Computed values

DD-PBE0 predicts that a single H substituting for one O in amorphous In–Y oxide of composition In:Y = 5:1 (remark: a learned potential made the glass; not checked against measurements) has a site-to-site standard deviation of the H incorporation energy into the vacancy from H2 gas, per H, q = 0 (empty) and q = +1 (filled), E_F at the CBM of 0.39 eV and a site-to-site standard deviation of the H incorporation energy into the vacancy from H2 gas, per H, q = +2 (empty) and q = +1 (filled), E_F at the CBM of 0.25 eV.